Simulation summary

We ran r²SCAN on Ga6N4PAs (No. 156) and found that its E_f is -0.3 eV/atom.

We ran rev-vdW-DF2 on Zr2TiS6 (No. 162) (ordered P-31m structure with 33% unlike-atom pairs) and found that its E_f is -1.6 eV/atom.